{"formula": "Si8C7Ge", "sg": "Pm", "case": "+2.4% uniaxial strain along [001]", "xc": "PET-OMAD-S (machine-learned potential)", "energy relative to the unstrained cell [meV/atom]": 7.739, "uniaxial stress, positive in tension [GPa]": 8.812}
{"formula": "YBaCuFeO5", "sg": "P4mm", "case": "-1.5% biaxial strain in the (001) plane", "xc": "PET-OMat-S (machine-learned potential)", "energy relative to the unstrained cell [meV/atom]": 5.544, "mean in-plane stress, positive in tension [GPa]": -4.563}
{"formula": "ordered ZnSn0.5Ge0.5O3", "sg": "No. 146", "case": "+2% (0001) biaxial strain", "xc": "SevenNet-0 (machine-learned potential)", "energy relative to the unstrained cell [meV/atom]": 9.315, "mean in-plane stress, positive in tension [GPa]": 6.750}
{"formula": "Fe2CoNi2", "sg": "I4mm", "xc": "EAM (force field)", "bulk modulus [GPa]": 148}
{"formula": "InSbTe3", "sg": "Cc", "xc": "PBE", "lattice constant a [Å]": 11.97, "lattice constant b [Å]": 8.165, "lattice constant c [Å]": 8.134, "density [g/cm³]": 5.344, "mean distance to the nearest neighbour [Å]": 2.839, "β of the conventional cell [°]": 104.5}
{"formula": "Ba10InAl10Bi", "sg": "No. 25", "case": "+0.8% (001) biaxial strain", "xc": "r2SCAN", "lattice constant a [Å]": 6.123, "lattice constant b [Å]": 11.37, "lattice constant c [Å]": 10.51, "density [g/cm³]": 4.465, "mean distance to the nearest neighbour [Å]": 3.183, "shortest distance from Bi to its first shell of neighbours [Å]": 3.538}
{"formula": "Cd5HgSe6", "sg": "No. 8", "xc": "PBE", "computed smallest direct gap [eV]": 0.357}
{"formula": "ordered GaSe0.25S0.75", "case": "two-dimensional (2D) nanosheet, +1.6% in-plane uniaxial strain perpendicular to the shortest lattice vector", "xc": "r²SCAN+D3(BJ)", "remark": "doubtful", "ionization potential [eV]": 6.39}